Simulation summary

monoclinic Sr$_2$N$_2$Cl (C2/c), (010) facet, 6.1 Å film | LDA (remark: doubtful: it includes the strain energy of another functional's geometry) | E$_{surf}$: 0.89 J/m^2
Cu7Al3 (C2/m), (100) surface, 19.2 Å film | LDA (remark: doubtful: it includes the strain energy of another functional's geometry) | E$_{surf}$: 1.88 J/m^2
tetragonal ZrGaSe (P4/nmm), (100) facet, 5.5 Å film | MACE-MPA-0 (machine-learned potential) | E$_{surf}$: 1.19 J/m^2
monoclinic YSc$_2$Te$_4$ (C2/m), (001) facet, 19.2 Å film | r2SCAN | E$_{surf}$: 0.92 J/m^2